Calculations on P2NCl7 [C2/m] with r²SCAN+D4 yield an atomic volume of 27.4 Å3/atom.

Calculations on CoAgK₂F₆ [P2₁/c] with r²SCAN+rVV10 yield an atomic volume of 14.1 Å3/atom.